[r2SCAN+D3(BJ)] Ta2Mo2SSe6I (No. 6), short dopant–dopant distance: pair interaction energy (negative = attractive) = 0.202 eV